{"formula": "one-layer AlGaSSe2 sheet isostructural with α-In2Se3, atomic layers Se-Al-S-Ga-Se counted from the bottom", "case": "relative to the fourfold-metal-below polar form, a polar AbBaC stacking on its own relaxed lattice", "xc": "GGA-PBEsol", "remark": "not checked against measurements", "energy relative to the polar form [meV per 5-atom cell]": 3.68}